Computed values

Within DD-r2SCANH, Cs2SnClBr5 (I4mm) (on the lattice of Cs2GeClBr5) is found to have a theoretical energy gap of 4.18 eV.